First-principles data

r2SCAN+rVV10 run on a free-standing (010) film of 6 cation layers cut from monoclinic (P21/c) HfO2, 2×1 cell, bare (remark: this method missed its lab check) finished: cation interlayer relaxation Δd_1,2 vs. bulk (counted from the surface inward, top and bottom averaged) = -8.2 %, cation interlayer relaxation Δd_2,3 vs. bulk (counted from the surface inward, top and bottom averaged) = 2.0 %, cation interlayer relaxation Δd_3,4 vs. bulk (counted from the surface inward, top and bottom averaged) = -0.8 %